Simulation summary

tetragonal Ga4Al2P3As3 (space group P-4m2)
functional: SevenNet-0 (machine-learned potential)
elastic constant C44: 38.20 GPa
Poisson's ratio (Hill average): 0.309
Vickers hardness (empirical estimate): 4.803 GPa
longitudinal speed of sound in a polycrystal: 5.317 km/s
transverse speed of sound in a polycrystal: 2.798 km/s
elastic Debye temperature: 331.6 K